Calculated properties

With r2SCAN+rVV10, we obtain for AuGaTe (space group P21/c) an energy separation ΔE to the next valence band of 0.85 eV. With r2SCAN+rVV10, we obtain for Na3BiCl6 (space group R-3) an absolute value of the nuclear quadrupole coupling constant of chlorine of 18.1 MHz and a position of the highest-frequency peak in the chlorine NQR spectrum of 9.07 MHz. Calculations on K3FeO3 (potassium iron oxide) (space group C2/m) with r2SCAN+U yield an elastic stiffness C46 of 5.9 GPa. With r2SCAN+rVV10, we obtain for C32H20Br4N6NiS4 (space group P-1) a main component Vzz of the EFG tensor at Ni of -15.0 ×10²¹ V/m², an asymmetry parameter of the electric field gradient at Ni of 0.67, an absolute value of the nuclear quadrupole coupling constant of nickel of 58.9 MHz and a position of the highest-frequency peak in the nickel NQR spectrum of 31.6 MHz.